Calculated properties

Formula; Case; Method; Remark; Initial-state O 1s core-level shift (CLS) from the mean O binding energy in the defect-free film [eV]; ΔEB(O 1s, initial state) with respect to the same site in the defect-free cell [eV]
In-Zn-O in the amorphous phase (In:Zn at. ratio 1:2); "O atom (bonded to 2 In and 2 Zn; 3.31 Å from the defect) at an O vacancy (charge 0; the missing O was bonded to 2 In and 1 Zn; nearest metals In at 1.6 Å, Zn at 1.6 Å, In at 2.1 Å, Zn at 2.9 Å and Zn at 3.2 Å)"; r2SCAN; "not checked against measurements; a learned potential made the glass; with the core hole its sign may differ"; 0.14; 0.03
amorphous InGaZnO_x (In/Ga/Zn molar ratio 2/1/1); "O atom (bonded to 3 In and 1 Ga; to 2 In, 1 Ga and 1 Zn without the defect; 3.39 Å from the defect) at an O vacancy holding one H (charge -1; as H on metal; the missing O was bonded to 1 In, 1 Ga and 1 Zn; nearest metals Zn at 1.5 Å, Ga at 1.8 Å, In at 2.0 Å, Ga at 2.7 Å and Zn at 3.5 Å)"; r2SCAN; "not checked against measurements; a learned potential made the glass; the structure isn't a minimum in HSE06; it may ionize in a larger cell; metals trap two of the electrons, and in HSE06 such forms are almost never as stable as charge +1; without the cell's charged background, about 0.2 eV higher per unit of positive charge; with the core hole its sign may differ"; 0.04; -0.24
Ga-Zn-O in the amorphous phase (Ga:Zn at. ratio 1:1); "O atom (bonded to 2 Ga and 1 Zn; 3.20 Å from the defect) at an O vacancy holding one H (charge +1; as H on metal; the missing O was bonded to 2 Ga and 1 Zn; nearest metals Ga at 1.6 Å, Ga at 2.0 Å, Zn at 2.5 Å, Zn at 3.1 Å and Zn at 3.3 Å)"; r2SCAN; "not checked against measurements; a learned potential made the glass; without the cell's charged background, about 0.2 eV higher per unit of positive charge; with the core hole its sign may differ"; -0.68; 0.01
amorphous In-Ga-Zn oxide (In:Ga:Zn = 5:1:3); "O atom (bonded to 1 In and 3 Zn; 3.36 Å from the defect) at interstitial H (charge -1; as H on metal; nearest metals Zn at 1.7 Å, Zn at 1.9 Å, In at 2.3 Å, Ga at 2.4 Å and Zn at 3.1 Å)"; r2SCAN; "not checked against measurements; a learned potential made the glass; usually not the lowest form at this charge; without the cell's charged background, about 0.2 eV higher per unit of positive charge; with the core hole its sign may differ"; -0.49; 0.07
Ga-Zn-O in the amorphous phase (Ga:Zn at. ratio 5:1); "O atom (bonded to 2 Ga and 1 Zn; 3.79 Å from the defect) at an O vacancy with one H 4.0 Å away (charge +1; as H on metal; the missing O was bonded to 3 Ga; the metals nearest to the vacant site are Ga at 1.7 Å, Ga at 2.1 Å, Ga at 2.4 Å, Ga at 3.0 Å and Ga at 3.4 Å)"; r2SCAN; "not checked against measurements; a learned potential made the glass; includes a lasting rearrangement of the glass; without the cell's charged background, about 0.2 eV higher per unit of positive charge; with the core hole its sign may differ"; -0.41; -0.26
In-Ga-O in the amorphous phase (In:Ga at. ratio 3:1); "O atom (bonded to 4 In; 3.43 Å from the defect) at an O vacancy (charge +2; the missing O was bonded to 3 In; nearest metals In at 2.4 Å, In at 2.6 Å, In at 2.8 Å, In at 2.8 Å and Ga at 2.9 Å)"; r2SCAN; "not checked against measurements; a learned potential made the glass; without the cell's charged background, about 0.2 eV higher per unit of positive charge; with the core hole its sign may differ"; 0.30; 0.03
amorphous InGaZnO_x (In/Ga/Zn molar ratio 1/4/1); "O atom (bonded to 2 Ga and 1 Zn; 3.63 Å from the defect) at interstitial H (charge +1; as a hydroxyl; nearest metals Ga at 2.5 Å, Ga at 2.6 Å, Ga at 2.6 Å, Ga at 3.1 Å and Ga at 3.2 Å)"; r2SCAN; "not checked against measurements; a learned potential made the glass; without the cell's charged background, about 0.2 eV higher per unit of positive charge; with the core hole its sign may differ"; -0.34; 0.05
amorphous InGaZnO_x (In/Ga/Zn molar ratio 1/1/4); "O atom (neighbours Zn at 1.94 Å (which has 4 O), Zn at 2.02 Å (4 O), Zn at 2.13 Å (3 O), In at 2.15 Å (5 O); 2.59 Å from the defect) at an O vacancy (charge 0; the missing O was bonded to 1 In and 3 Zn; nearest metals Zn at 1.5 Å, Zn at 1.6 Å, Zn at 1.6 Å, In at 2.4 Å and Zn at 3.6 Å)"; r2SCAN; "not checked against measurements; a learned potential made the glass; with the core hole its sign may differ"; 0.33; 0.27
amorphous InGaZnO_x (In/Ga/Zn molar ratio 3/2/1); "O atom (bonded to 1 In and 2 Ga; 2.73 Å from the defect) at an O vacancy (charge +2; the missing O was bonded to 2 In, 1 Ga and 1 Zn; nearest metals In at 2.5 Å, Zn at 2.5 Å, In at 2.6 Å, Ga at 3.1 Å and Ga at 3.1 Å)"; r2SCAN; "not checked against measurements; a learned potential made the glass; without the cell's charged background, about 0.2 eV higher per unit of positive charge; with the core hole its sign may differ"; 0.17; 0.33
In-Zn-O in the amorphous phase (In:Zn at. ratio 2:1); "O atom (bonded to 4 In; 3.31 Å from the defect) at interstitial H (charge +1; as a hydroxyl; nearest metals Zn at 2.4 Å, In at 2.8 Å, In at 2.8 Å, In at 2.9 Å and In at 3.2 Å)"; r2SCAN; "not checked against measurements; a learned potential made the glass; without the cell's charged background, about 0.2 eV higher per unit of positive charge; with the core hole its sign may differ"; 0.11; 0.07
amorphous InGaZnO_x (In/Ga/Zn molar ratio 3/1/1); "O atom (bonded to 1 In and 2 Ga; 2.78 Å from the defect) at an O vacancy holding two H (charge +2; as one H on metal and a hydroxyl; the missing O was bonded to 2 In and 1 Ga; nearest metals Ga at 1.7 Å, In at 2.3 Å, In at 2.9 Å, In at 3.3 Å and Zn at 3.4 Å)"; r2SCAN; "not checked against measurements; a learned potential made the glass; includes a lasting rearrangement of the glass; without the cell's charged background, about 0.2 eV higher per unit of positive charge; with the core hole its sign may differ"; 0.02; 0.36
In-Ga-O in the amorphous phase (In:Ga at. ratio 1:2); "O atom (bonded to 2 In and 1 Ga; to 3 In and 1 Ga without the defect; 2.24 Å from the defect) at an O vacancy (charge +2; the missing O was bonded to 1 In and 2 Ga; nearest metals Ga at 2.1 Å, In at 2.1 Å, Ga at 2.2 Å, Ga at 2.6 Å and Ga at 3.4 Å)"; r2SCAN; "not checked against measurements; a learned potential made the glass; without the cell's charged background, about 0.2 eV higher per unit of positive charge; with the core hole its sign may differ"; 0.12; 0.27
Ga2O3 with an amorphous structure; "O atom (bonded to 3 Ga; 2.32 Å from the defect) at an O vacancy (charge +2; the missing O was bonded to 4 Ga; nearest metals Ga at 2.0 Å, Ga at 2.1 Å, Ga at 2.5 Å, Ga at 2.7 Å and Ga at 3.1 Å)"; r2SCAN; "not checked against measurements; a learned potential made the glass; without the cell's charged background, about 0.2 eV higher per unit of positive charge; with the core hole its sign may differ"; 0.13; 0.46
amorphous InGaZnO_x (In/Ga/Zn molar ratio 1/3/6); "O atom (bonded to 1 In and 3 Zn; 3.39 Å from the defect) at an O vacancy holding one H (charge -1; as H on metal; the missing O was bonded to 1 Ga and 3 Zn; nearest metals Zn at 1.5 Å, Ga at 1.7 Å, Zn at 2.0 Å, Zn at 2.3 Å and Ga at 3.4 Å)"; r2SCAN; "not checked against measurements; a learned potential made the glass; metals trap two of the electrons, and in HSE06 such forms are almost never as stable as charge +1; without the cell's charged background, about 0.2 eV higher per unit of positive charge; with the core hole its sign may differ"; -0.15; -0.13
In-Zn-O in the amorphous phase (In:Zn at. ratio 5:1); "O atom (bonded to 3 In; to 4 In without the defect; 3.34 Å from the defect) at an O vacancy (charge 0; the missing O was bonded to 3 In; nearest metals In at 1.8 Å, In at 1.9 Å, In at 2.4 Å, Zn at 3.0 Å and In at 3.8 Å)"; r2SCAN; "not checked against measurements; a learned potential made the glass; with the core hole its sign may differ"; -0.20; -0.20
In-Ga-O in the amorphous phase (In:Ga at. ratio 2:1); "O atom (bonded to 1 In and 2 Ga; 2.92 Å from the defect) at an O vacancy (charge 0; the missing O was bonded to 2 In and 2 Ga; nearest metals Ga at 1.6 Å, Ga at 1.7 Å, In at 2.6 Å, In at 2.8 Å and Ga at 3.4 Å)"; r2SCAN; "not checked against measurements; a learned potential made the glass; includes a lasting rearrangement of the glass; with the core hole its sign may differ"; 0.17; -0.17
amorphous InGaZnO_x (In/Ga/Zn molar ratio 2/3/1); "O atom (bonded to 1 In and 2 Ga; 3.28 Å from the defect) at interstitial H (charge -1; as H on metal; nearest metals In at 1.8 Å, Ga at 1.9 Å, In at 2.5 Å, Zn at 2.6 Å and In at 3.2 Å)"; r2SCAN; "not checked against measurements; a learned potential made the glass; usually not the lowest form at this charge; without the cell's charged background, about 0.2 eV higher per unit of positive charge; with the core hole its sign may differ"; 0.55; 0.04
amorphous InGaZnO_x (In/Ga/Zn molar ratio 1/3/2); "O atom (bonded to 2 Ga and 1 Zn; 3.46 Å from the defect) at interstitial H (charge +1; as a hydroxyl; nearest metals Zn at 2.5 Å, Zn at 2.5 Å, In at 2.6 Å, In at 2.7 Å and In at 2.8 Å)"; r2SCAN; "not checked against measurements; a learned potential made the glass; without the cell's charged background, about 0.2 eV higher per unit of positive charge; with the core hole its sign may differ"; 0.09; 0.14
Ga-Zn-O in the amorphous phase (Ga:Zn at. ratio 1:5); "O atom (bonded to 1 Ga and 3 Zn; 2.68 Å from the defect) at an O vacancy (charge 0; the missing O was bonded to 2 Ga and 1 Zn; nearest metals Ga at 1.5 Å, Ga at 1.5 Å, Zn at 2.1 Å, Zn at 3.0 Å and Zn at 3.4 Å)"; r2SCAN; "not checked against measurements; a learned potential made the glass; with the core hole its sign may differ"; 0.30; -0.10
amorphous InGaZnO_x (In/Ga/Zn molar ratio 2/1/3); "O atom (bonded to 1 In and 2 Zn; 3.04 Å from the defect) at an O vacancy (charge +2; the missing O was bonded to 2 In and 2 Zn; nearest metals Zn at 2.1 Å, In at 2.3 Å, In at 2.3 Å, Zn at 2.4 Å and Zn at 3.5 Å)"; r2SCAN; "not checked against measurements; a learned potential made the glass; without the cell's charged background, about 0.2 eV higher per unit of positive charge; with the core hole its sign may differ"; 0.23; 0.32
amorphous In-Zn oxide (In:Zn = 1:3); "O atom (bonded to 4 Zn; 3.89 Å from the defect) at an O vacancy holding two H (charge +2; as one H on metal and a hydroxyl; the missing O was bonded to 1 In and 3 Zn; nearest metals In at 1.9 Å, Zn at 2.2 Å, Zn at 2.2 Å, Zn at 2.3 Å and In at 3.3 Å)"; r2SCAN; "not checked against measurements; a learned potential made the glass; without the cell's charged background, about 0.2 eV higher per unit of positive charge; with the core hole its sign may differ"; -0.70; -0.11
low-density a-InGaZnO4 (ρ = 5.24 g/cm³); "O atom (bonded to 2 Ga and 1 Zn; to 1 In, 2 Ga and 1 Zn without the defect; 2.51 Å from the defect) at an O vacancy with one H 2.5 Å away (charge -1; as H on metal; the missing O was bonded to 1 In and 2 Zn; the metals nearest to the vacant site are Zn at 1.2 Å, In at 1.9 Å, Zn at 2.8 Å, Ga at 3.1 Å and Ga at 3.4 Å)"; r2SCAN; "not checked against measurements; a learned potential made the glass; metals trap two of the electrons, and in HSE06 such forms are almost never as stable as charge +1; without the cell's charged background, about 0.2 eV higher per unit of positive charge; with the core hole its sign may differ"; 0.83; -0.04
amorphous InGaZnO_x (In/Ga/Zn molar ratio 1/1/2); "O atom (bonded to 2 Ga and 1 Zn; 3.29 Å from the defect) at an O vacancy (charge +2; the missing O was bonded to 1 In, 1 Ga and 1 Zn; nearest metals In at 2.2 Å, Ga at 2.3 Å, Zn at 2.4 Å, Zn at 3.2 Å and Zn at 3.3 Å)"; r2SCAN; "not checked against measurements; a learned potential made the glass; without the cell's charged background, about 0.2 eV higher per unit of positive charge; with the core hole its sign may differ"; 0.26; 0.09
In-Ga-O in the amorphous phase (In:Ga at. ratio 1:1); "O atom (bonded to 2 In and 2 Ga; 3.74 Å from the defect) at an O vacancy (charge 0; the missing O was bonded to 3 In and 1 Ga; nearest metals Ga at 1.6 Å, In at 2.1 Å, In at 2.6 Å, In at 2.6 Å and Ga at 3.6 Å)"; r2SCAN; "not checked against measurements; a learned potential made the glass; with the core hole its sign may differ"; 0.64; 0.07
In-Ga-O in the amorphous phase (In:Ga at. ratio 1:5); "O atom (bonded to 2 In and 1 Ga; 3.26 Å from the defect) at interstitial H (charge +1; as a hydroxyl; nearest metals Ga at 2.4 Å, Ga at 2.6 Å, Ga at 2.7 Å, In at 2.8 Å and In at 2.9 Å)"; r2SCAN; "not checked against measurements; a learned potential made the glass; without the cell's charged background, about 0.2 eV higher per unit of positive charge; with the core hole its sign may differ"; -1.14; 0.15
Ga-Zn-O in the amorphous phase (Ga:Zn at. ratio 1:2); "O atom (bonded to 1 Ga and 2 Zn; 3.00 Å from the defect) at an O vacancy (charge 0; the missing O was bonded to 1 Ga and 2 Zn; nearest metals Zn at 1.3 Å, Ga at 1.6 Å, Zn at 1.7 Å, Zn at 3.4 Å and Ga at 3.5 Å)"; r2SCAN; "not checked against measurements; a learned potential made the glass; with the core hole its sign may differ"; -0.20; -0.06
Ga-Zn-O in the amorphous phase (Ga:Zn at. ratio 2:1); "O atom (bonded to 1 Ga and 2 Zn; 3.06 Å from the defect) at an O vacancy holding one H (charge +1; as H on metal; the missing O was bonded to 2 Ga and 1 Zn; nearest metals Zn at 1.9 Å, Ga at 2.0 Å, Ga at 2.5 Å, Ga at 3.1 Å and Ga at 3.2 Å)"; r2SCAN; "not checked against measurements; a learned potential made the glass; without the cell's charged background, about 0.2 eV higher per unit of positive charge; with the core hole its sign may differ"; -0.16; 0.18
amorphous In-Ga-Zn oxide (In:Ga:Zn = 3:1:2); "O atom (bonded to 1 In, 1 Ga and 1 Zn; 2.86 Å from the defect) at an O vacancy holding one H (charge -1; as H on metal; the missing O was bonded to 1 In and 3 Zn; nearest metals Zn at 1.7 Å, Zn at 1.9 Å, In at 2.0 Å, Zn at 2.1 Å and Zn at 3.3 Å)"; r2SCAN; "not checked against measurements; a learned potential made the glass; it may ionize in a larger cell; metals trap two of the electrons, and in HSE06 such forms are almost never as stable as charge +1; without the cell's charged background, about 0.2 eV higher per unit of positive charge; with the core hole its sign may differ"; -0.38; 0.05
In-Zn-O in the amorphous phase (In:Zn at. ratio 1:1); "O atom (bonded to 2 In and 1 Zn; 2.57 Å from the defect) at interstitial H (charge -1; as H on metal; nearest metals Zn at 1.6 Å, In at 1.9 Å, Zn at 2.2 Å, In at 3.2 Å and In at 3.2 Å)"; r2SCAN; "not checked against measurements; a learned potential made the glass; usually not the lowest form at this charge; without the cell's charged background, about 0.2 eV higher per unit of positive charge; with the core hole its sign may differ"; -0.30; -0.11
amorphous InGaZnO_x (In/Ga/Zn molar ratio 5/1/6); "O atom (bonded to 1 In and 3 Zn; 3.16 Å from the defect) at an O vacancy holding two H (charge 0; as one H on metal and a hydroxyl; the missing O was bonded to 2 In and 1 Ga; nearest metals Ga at 1.9 Å, In at 2.3 Å, In at 2.5 Å, Zn at 3.2 Å and Zn at 3.8 Å)"; r2SCAN; "not checked against measurements; a learned potential made the glass; it may ionize in a larger cell; with the core hole its sign may differ"; 0.35; 0.13
In-Zn-O in the amorphous phase (In:Zn at. ratio 1:5); "O atom (bonded to 1 In and 3 Zn; 3.22 Å from the defect) at interstitial H (charge -1; as H on metal; nearest metals Zn at 1.6 Å, Zn at 1.6 Å, Zn at 2.6 Å, Zn at 2.7 Å and Zn at 2.9 Å)"; r2SCAN; "not checked against measurements; a learned potential made the glass; the structure isn't a minimum in HSE06; usually not the lowest form at this charge; includes a lasting rearrangement of the glass; without the cell's charged background, about 0.2 eV higher per unit of positive charge; with the core hole its sign may differ"; 0.09; 0.17
amorphous InGaZnO_x (In/Ga/Zn molar ratio 1/2/1); "O atom (bonded to 1 In, 1 Ga and 2 Zn; 3.60 Å from the defect) at an O vacancy with one H 2.3 Å away (charge -1; as H on metal; the missing O was bonded to 1 In, 2 Ga and 1 Zn; the metals nearest to the vacant site are Ga at 1.6 Å, In at 1.7 Å, Ga at 2.5 Å, Zn at 2.6 Å and In at 3.7 Å)"; r2SCAN; "not checked against measurements; a learned potential made the glass; metals trap two of the electrons, and in HSE06 such forms are almost never as stable as charge +1; without the cell's charged background, about 0.2 eV higher per unit of positive charge; with the core hole its sign may differ"; 0.41; 0.20